| formula | space group | system | theory | result |
|---|---|---|---|---|
| NaNiO2 | P21/c | +3% biaxial strain in the (001) plane, other dimensions held | DFT-PBEsol | avg. NN distance rNN 2.014 Å; minimum distance from Na to its nearest neighbors 2.315 Å; d_max from Na to its first coordination shell 2.519 Å |
| Si3Ge5 | Cm | +1.5% biaxial strain in the (001) plane, other dimensions held | DFT-r2SCAN | avg. NN distance rNN 2.421 Å; minimum distance from Si to its nearest neighbors 2.410 Å; d_max from Si to its first coordination shell 2.452 Å |
| CoNiCuIn | F-43m | on the lattice of CoNiCuAl | DFT-PBEsol | avg. NN distance rNN 2.443 Å; avg. NN distance at the In site (8 neighbors) 2.443 Å |
| alpha-Bi2SeO5 | - | +1.6% biaxial strain in (001), no Poisson relaxation | PBE+D3(BJ) | avg. NN distance rNN 1.955 Å; minimum distance from Se to its nearest neighbors 1.712 Å; d_max from Se to its first coordination shell 1.750 Å |
| yttrium scandium nitride (YScN2) | P4/mmm | +1.6% [110] uniaxial strain, lateral dimensions fixed | DFT-PBE | avg. NN distance rNN 2.360 Å; minimum distance from Sc to its nearest neighbors 2.360 Å; d_max from Sc to its first coordination shell 2.405 Å |
| ordered Hf0.5Zr0.5O2 | P-4m2 | +2% biaxial strain in (001), no Poisson relaxation | DFT-PBEsol | avg. NN distance rNN 2.084 Å; minimum distance from Zr to its nearest neighbors 2.089 Å; d_max from Zr to its first coordination shell 2.089 Å |
| As2STe2 | - | sheet | DFT-PBEsol | avg. NN distance rNN 2.713 Å; geometric thickness (center to center of the outermost atoms) 6.650 Å; a 3.871 Å; mean radius of the first coordination shell around the arsenic site 2.751 Å |
| ordered MoSe1.5Te0.5 | Imm2 | +3% biaxial strain in (010), no Poisson relaxation | r²SCAN+D3(BJ) | avg. NN distance rNN 2.581 Å; minimum distance from Se to its nearest neighbors 2.535 Å; d_max from Se to its first coordination shell 2.566 Å |